Simulation summary

Zr<sub>4</sub>FeGa [P4/mcc, No. 124], (110)-oriented surface, 13.7 Å thick film / r²SCAN / mean distance to the closest neighbouring atom: 2.666 Å / vertical distance between the film's topmost and bottommost nuclei: 13.02 Å / shortest interatomic distance d<sub>min</sub>: 2.396 Å
Mn<sub>2</sub>GeBr<sub>6</sub> [C2/m, No. 12] / rMS-RPBEl / magnetic moment: 1.1 μB/atom